Crystal & Symmetry & Functional & Result \\
\hline
monoclinic Ga₂InTe₃ & #12 & r²SCAN+rVV10 & hole mass (at 4° from the normal to the bc plane) 0.28 m_e; hole mass (along b) 1.0 m_e; hole mass (at 4° from c) 2.7 m_e \\
monoclinic CuF₆Ga & #12 & r²SCAN+rVV10 & hole mass (along b) 9.9 m_e; hole mass (at 2° from a) 30 m_e \\
tetragonal CuF₆HgK₂ & #87 & r2SCAN & hole mass (in the ab plane) 4.2 m_e; hole mass (along c) 1.8 m_e \\
orthorhombic SrAl₃CmO₇ & #35 & r2SCAN & hole mass (along c) 27 m_e; hole mass (along a) 36 m_e; hole mass (along b) 36 m_e \\
orthorhombic Ba₄Mo₃O₁₂Y & #71 & r²SCAN+U & hole mass (along a) 2.0 m_e; hole mass (along c) 3.2 m_e; hole mass (along b) 15 m_e \\
triclinic C₁₆H₁₂N₂O₃ & #2 & r²SCAN+rVV10 & hole mass (at 22° from [11−1]) 3.0 m_e; hole mass (at 17° from [1−11]) 5.9 m_e; hole mass (at 10° from [1−1−1]) 23 m_e \\
orthorhombic Cl₂La₂OSe & #26 & r2SCAN & hole mass (along c) 0.30 m_e; hole mass (along a) 2.5 m_e \\
monoclinic AgMgO₆Se₂ & #12 & r2SCAN & hole mass (along b) 5.3 m_e; hole mass (at 2° from c) 5.5 m_e \\
tetragonal CdMg₃₀O₃₂Zn & #123 & r2SCAN & hole mass (in the ab plane) 12 m_e; hole mass (along c) 0.64 m_e \\
In3VO6 & R-3 & r²SCAN+U & hole mass (in the ab plane) 3.4 m_e; hole mass (along c) 3.1 m_e \\
rhombohedral B₆CoO₁₂Ra₂ & #148 & r²SCAN+U & hole mass (in the ab plane) 10 m_e; hole mass (along c) 47 m_e \\
triclinic Al₂HgSTe₃ & #1 & r²SCAN+rVV10 & hole mass (at 21° from [011]) 0.47 m_e; hole mass (at 15° from a) 1.3 m_e; hole mass (at 11° from [1−11]) 3.6 m_e \\
tetragonal Ga₃KRb & #139 & r2SCAN & hole mass (in the ab plane) 0.97 m_e; hole mass (along c) 0.94 m_e \\
trigonal potassium lutetium double phosphate & #147 & r2SCAN & hole mass (in the ab plane) 26 m_e; hole mass (along c) 12 m_e \\
CoMnO4 & P2/m & r²SCAN+U+rVV10 & hole mass (at 10° from a) 2.3 m_e; hole mass (along b) 3.1 m_e; hole mass (at 10° from the normal to the ab plane) 4.9 m_e \\
marcasite-type iron diphosphide & - & r2SCAN & hole mass (along b) 1.9 m_e; hole mass (along a) 2.0 m_e; hole mass (along c) 2.9 m_e \\
monoclinic ErKP₂S₇ & #14 & r2SCAN & hole mass (at 5° from c) 2.5 m_e; hole mass (along b) 4.0 m_e; hole mass (at 5° from the normal to the bc plane) 12 m_e \\
triclinic Ag₂AlS₄Sb & #1 & r2SCAN & hole mass (at 16° from [1−1−1]) 0.77 m_e; hole mass (at 18° from the normal to the bc plane) 1.3 m_e; hole mass (at 9° from [01−1]) 2.4 m_e \\
triclinic Br₆CsCuSc & #1 & r²SCAN+rVV10 & hole mass (at 13° from c) 2.9 m_e; hole mass (at 6° from [1−10]) 3.5 m_e; hole mass (at 20° from [111]) 6.8 m_e \\
tetragonal ordered CsSr₀.₅Ca₀.₅Bi & #115 & r²SCAN+rVV10 & hole mass (in the ab plane) 6.2 m_e; hole mass (along c) 4.5 m_e \\
GaPoCl & Pnnm & r²SCAN+rVV10 & hole mass (along c) 0.15 m_e; hole mass (along a) 0.76 m_e; hole mass (along b) 2.1 m_e \\
monoclinic Ir₂NbSn₂V & #6 & r2SCAN & hole mass (at 6° from a) 0.84 m_e; hole mass (at 6° from the normal to the ab plane) 0.92 m_e; hole mass (along b) 0.97 m_e \\
monoclinic Yb(CH₃ON)₂(HCO₂)₃ & #5 & r2SCAN & hole mass (at 22° from the normal to the ab plane) 3.4 m_e; hole mass (along b) 15 m_e; hole mass (at 3° from [10−1]) 20 m_e \\
monoclinic MnO₆SbSn & #15 & r²SCAN+U & hole mass (along [101]) 1.4 m_e; hole mass (along b) 1.5 m_e; hole mass (at 28° from a) 9.1 m_e \\
triclinic C₁₄H₂₀Cl₄N₂O₄U & #2 & r²SCAN+rVV10 & hole mass (at 14° from [10−1]) 15 m_e \\
tetragonal H₂K₂S & #139 & r2SCAN & hole mass (in the ab plane) 6.0 m_e; hole mass (along c) 2.4 m_e \\
Fr3GaO3 & C2/m & r²SCAN+rVV10 & hole mass (at 12° from the normal to the ab plane) 9.6 m_e; hole mass (along b) 15 m_e; hole mass (at 12° from a) 19 m_e \\
triclinic C₁₀H₈N₈ & #2 & r²SCAN+rVV10 & hole mass (at 19° from the normal to the ab plane) 1.9 m_e; hole mass (at 19° from [1−10]) 3.6 m_e; hole mass (at 13° from [110]) 13 m_e \\
orthorhombic La₅O₁₂Y₃ & #24 & r2SCAN & hole mass (along c) 1.9 m_e; hole mass (along b) 2.8 m_e; hole mass (along a) 3.1 m_e \\
tetragonal BiCaCs & #129 & r²SCAN+rVV10 & hole mass (in the ab plane) 2.4 m_e; hole mass (along c) 5.7 m_e \\
trigonal Al₂Cr₄Se₉ & #165 & r2SCAN & hole mass (in the ab plane) 0.83 m_e; hole mass (along c) 0.32 m_e \\
Mg3BiSb & P21/m & r²SCAN+rVV10 & hole mass (along b) 0.17 m_e; hole mass (at 5° from a) 0.85 m_e; hole mass (at 5° from the normal to the ab plane) 3.2 m_e \\